| formula | symmetry | method | computed Eg [eV] |
|---|---|---|---|
| orthorhombic Mn3AsO8H4 | No. 62 | r2SCAN+U | 1.6 |